two-step rhodium thermal ALD on a Rh(111) substrate with a Rh(hfacac)(CO)2–O2 pulse sequence (doses: 10 Pa for 2 s then 100 Pa for 10 s, with 5 s purges, hfac: hexafluoroacetylacetonate) was studied in a mean-field microkinetic model on rev-vdW-DF2 (worse than guessing on published processes) (remark: this model missed its lab check; the model has no sink for the precursor's carbon, so any that stays limits growth; no growth of Rh, with solid RhO2 favoured; that may be false, as this functional puts deposition too far uphill; not yet steady), where its net growth per cycle (GPC) of Rh at 200 °C equals 0.00 atoms/nm².